## Mg4RuGa5 (space group I4mm)
DFT-r2SCAN results
formation energy: -0.2 eV per atom

## Rb5TlCl6 (space group C2/m)
r2SCAN+rVV10 results
formation energy: -2.1 eV per atom

## ZrNb2Al (space group Cmcm)
DFT-r2SCAN results
formation energy: -0.2 eV per atom

## YbPdF6 (space group R-3)
DFT-r2SCAN results
formation energy: -2.7 eV per atom

## V3W2Si3 (space group Ibam)
DFT-r2SCAN results
formation energy: -0.5 eV per atom

## CuAsO4 (space group C2/c)
DFT-r2SCAN results
formation energy: -1.0 eV per atom

## ScCoAs2 (space group P4/nmm)
DFT-r2SCAN results
formation energy: -0.8 eV per atom

## NaLiPuCl6 (space group P-31c)
r2SCAN+U results
formation energy: -2.1 eV per atom

## Pa2Pu3ZrN6 (space group C2/m)
DFT-r2SCAN results
formation energy: -1.8 eV per atom

## FeRuIr2 (space group P4/mmm)
DFT-r2SCAN results
formation energy: -0.1 eV per atom

## PbS (space group P63/m)
r2SCAN+rVV10 results
formation energy: -0.5 eV per atom
measured: PbS (rocksalt, Fm-3m): formation enthalpy = -0.509 eV/atom (300 K)

## LaRhSb (space group P63/mmc)
r2SCAN+rVV10 results
formation energy: -1.1 eV per atom

## ordered Cs0.5Rb0.375Na0.125Cl (space group R-3m)
r2SCAN+rVV10 results
formation energy: -2.2 eV per atom

## Ba3Sr12La (space group P4/mmm)
DFT-r2SCAN results
formation energy: 0.0 eV per atom

## PbPt(PO4)2 (space group C2/m)
DFT-r2SCAN results
formation energy: -1.8 eV per atom

## Pd3CuAl4 (space group R3)
DFT-r2SCAN results
formation energy: -0.8 eV per atom